Calculated properties

PBEsol predicts that a (110)-oriented surface of scandium indium nitride ScInN2 (P4/mmm) (thickness t = 11.4 Å) has an electron affinity of 3.82 eV.
PET-OMAD-S (machine-learned potential) gives a (11-20)-oriented surface of MgZn2S2Se (P3m1) (thickness t = 4.0 Å) a surface formation energy of 0.35 J m-2.
PBE gives a (001)-oriented surface of scheelite-type calcium selenate (thickness t = 8.7 Å) an IP of 7.61 eV.
PBE+D3(BJ) predicts that a 2D slab of O3I (P-1) (layer count 2) has a cleaving energy of 0.31 J m-2.
revPBE+D3(BJ) gives a (110)-oriented surface of cubic indium nitride (thickness t = 5.3 Å) an electron affinity of 4.36 eV. When InN (P63mc) is measured, the electron affinity is 5.8 eV (approximate value).
PBE+D3(BJ) predicts that a (11-20)-oriented surface of Cd5S3Se2 (R3m) (thickness t = 8.5 Å) has an IP of 5.80 eV.
PBE predicts that a (10-10)-oriented surface of O1-lithium titanium disulfide (thickness t = 5.9 Å) has a mean density of states in a window of roughly ±0.2 eV centred on E_F of 0.778 states/eV per atom.
PBE+D3(BJ) predicts that the neutral point defect Se_Mo in TaMoS2Se2 (P3m1) (periodic cell with 24 atoms) has a mean density of states in a window of roughly ±0.4 eV centred on E_F of 0.501 states/eV per atom.
PBEsol predicts that a (110)-oriented surface of tetragonal tungsten disilicide (thickness t = 4.5 Å) has a work function φ of 4.46 eV. Experiment gives WSi2 (I4/mmm) a work function of 4.62 eV.
PET-OMAD-S (machine-learned potential) gives the titanium niobium nitride TiNbN2 (I41/amd) an E_f of -1.57 eV atom⁻¹.
MACE-MPA-0 (machine-learned potential) predicts that HfZrTiSiO8 (Imm2) has a cell volume per atom of 11.1 A^3/atom.
vdW-DF-C09 predicts that a (0001)-oriented surface of C40 niobium disilicide (P6422) (thickness t = 6.6 Å) (remark: doubtful: it includes the strain energy of another functional's geometry) has a surface formation energy of 2.72 J m-2.
PBEsol gives a (110)-oriented surface of HfZrO4 (HZO) (I41/a) (thickness t = 7.1 Å) a surface formation energy of 1.15 J m-2.
HSE06@PBE predicts that a (110)-oriented surface of GaP (gallium phosphide) (thickness t = 9.7 Å) has an IP of 5.77 eV. Experiment gives the (110) surface of GaP (F-43m) an ionisation energy of 5.98 eV (single crystal, (110) face, 1x1 surface).
PET-MAD-S 1.6 (machine-learned potential) predicts that BaTe3 (barium tritelluride) (P-421m) has a cell volume per atom of 35.6 A^3/atom.
LDA predicts that a sheet of BN (P-6m2) (3 layers) has a cleaving energy of 0.16 J m-2.
PBEsol predicts that a (110)-oriented surface of intermetallic MgAg2Cd (Fm-3m) (thickness t = 7.0 Å) (remark: doubtful) has a mean density of states in a window of roughly ±0.2 eV centred on E_F of 0.433 states/eV per atom.
r2SCAN predicts that a (110)-oriented surface of Mo (molybdenum) (thickness t = 8.9 Å) has an avg. NN distance r_NN of 2.651 Å, a geometric slab thickness excluding atomic radii of 6.510 Å and a shortest interatomic contact of 2.651 Å.
PET-OMat-S (machine-learned potential) predicts that a (100)-oriented surface of palladium cobalt nickel oxide Pd2Co3NiO6 (C2/m) (thickness t = 14.2 Å) has a surface formation energy of 0.90 J m-2.
PBE0@PBE predicts that a sheet of InS (P63/mmc) (2 layers) has an IP of 6.92 eV.
PBEsol gives a (001)-oriented surface of NbO2 (niobium dioxide) (C2/m) (thickness t = 12.6 Å) an avg. NN distance r_NN of 1.917 Å, a geometric slab thickness excluding atomic radii of 10.68 Å and a shortest interatomic contact of 1.781 Å.
HSE06@PBE gives the point defect Ba_Sr (6-fold site) in Sr2PH (P3m1) (1/18 substitution) a computed widest band gap in the vicinity of the Fermi level of 2.363 eV and a computed occupied-unoccupied gap of 2.363 eV.
PBE predicts that a (10-10)-oriented surface of WN (tungsten mononitride) (P63mc) (thickness t = 7.6 Å) has an avg. NN distance r_NN of 1.985 Å, a geometric slab thickness excluding atomic radii of 5.968 Å and a shortest interatomic contact of 1.930 Å.
r2SCAN predicts that Ti3CN2 (P-3m1) has a mean density of states in a window of roughly ±0.4 eV centred on E_F of 0.363 states/eV per atom.